bare wurtzite ZnO(10-10), reaction Zn* + TiCl4(g) → [1 Ti in Zn's place, with 2 Cl adsorbed]* + ZnCl2(g) at a top Zn atom (originally bonded to 3 O), 1.34 nm² cell
functional: ωB97M-V//r2SCAN+rVV10
remark: not checked against measurements
conversion reaction energy: -2.93 eV

adsorbate-free β-Ga₂O₃(010), reaction Ga* + Al(CH3)3(g) → [1 Al in Ga's place]* + Ga(CH3)3(g) at a top Ga atom (originally bonded to 3 O), cell area 1.37 nm²
functional: r2SCAN+rVV10
remark: not checked against measurements; the surface is metastable, as it has a lower form
conversion reaction energy: -2.27 eV

uncovered monoclinic HfO₂ (1̄11), reaction Hf* + TaCl5(g) → [1 Ta in Hf's place, with 1 Cl adsorbed]* + HfCl4(g) at a top Hf atom (originally bonded to 6 O), cell area 1.31 nm²
functional: HSE06-D3(BJ)//r2SCAN+rVV10
remark: not checked against measurements
conversion reaction energy: -1.33 eV

clean α-Al₂O₃(0001), reaction Al* + BCl3(g) → [1 B in Al's place]* + AlCl3(g) at a top Al atom (originally bonded to 3 O), cell area 1.37 nm²
functional: RPBE//r2SCAN+rVV10
remark: not checked against measurements
conversion reaction energy: -1.92 eV

adsorbate-free anatase TiO₂(101), reaction Ti* + 2 BF3(g) → [2 B in Ti's place, with 2 F adsorbed]* + TiF4(g) at a top Ti atom (originally bonded to 5 O), cell area 1.55 nm²
functional: rev-vdW-DF2//r2SCAN+rVV10
remark: not checked against measurements
conversion reaction energy: -0.54 eV

clean (111) surface of bixbyite In₂O₃, reaction In* + Ga(CH3)3(g) → [1 Ga in In's place]* + In(CH3)3(g) at a top In atom (originally bonded to 5 O), cell area 1.78 nm²
functional: HSE06-D3(BJ)//r2SCAN+rVV10
remark: not checked against measurements
conversion reaction energy: 0.63 eV

unpassivated MgO(100) surface, reaction Mg* + In(CH3)3(g) → [1 In in Mg's place, with 1 CH3 adsorbed]* + Mg(CH3)2(g) at a top Mg atom (originally bonded to 5 O), cell area 1.41 nm²
functional: rev-vdW-DF2//r2SCAN+rVV10
remark: not checked against measurements
conversion reaction energy: 2.24 eV

clean (111) surface of bixbyite Y₂O₃, reaction Y* + BBr3(g) → [1 B in Y's place]* + YBr3(g) at a top Y atom (originally bonded to 5 O), cell area 1.94 nm²
functional: rev-vdW-DF2//r2SCAN+rVV10
remark: not checked against measurements
conversion reaction energy: 0.45 eV

uncovered monoclinic ZrO₂ (1̄11), reaction Zr* + TaF5(g) → [1 Ta in Zr's place, with 1 F adsorbed]* + ZrF4(g) at a top Zr atom (originally bonded to 6 O), cell area 1.33 nm²
functional: rev-vdW-DF2//r2SCAN+rVV10
remark: not checked against measurements
conversion reaction energy: -0.69 eV